Computed values

## surface reaction CHCHCCHO* + O* ⟶ CHCHCCO* + OH* on the Rh(100) slab
rev-vdW-DF2 results
remark: not checked against measurements
ΔE<sub>rxn</sub> (species adsorbed separately): 0.15 eV